Lu2CH2 (P-3m1, #164) / DFT (r2SCAN) / real part of the dielectric constant at a wavelength of 633 nm 9.5 / Im(ε) at 633 nm 8.4